First-principles data

Task: estimate the LAK + Landauer transport result for Ag at the Σ3 (112)[1-10] symmetric tilt grain boundary (coherent twin) in bcc W (substituting for W, 2.71 solute atoms per nm²) (remark: the same calculation in r2SCAN missed its lab check on pure metals' clean boundaries; may not be converged).
Answer: specific resistance added to the clean boundary's 0.54 fΩ m², specific resistance 1.64 fΩ m², mean electron reflection probability 54.6 % and Landauer conductance per area 0.3321 ×10¹⁵ S/m²

Q: What does LAK + Landauer transport give for S at the Σ9 symmetric tilt GB in fcc Ir with boundary plane (114) and tilt axis [1-10] (interstitial, 3.19 solute atoms per nm²) (remark: the same calculation in r2SCAN missed its lab check on pure metals' clean boundaries; a lower structure may exist; the solute changed the boundary's structure; may not be converged)?
A: The specific resistance added to the clean boundary's is 0.152 fΩ m², the specific resistance is 0.722 fΩ m², the mean electron reflection probability is 59.3 % and the Landauer conductance per area is 0.8215 ×10¹⁵ S/m².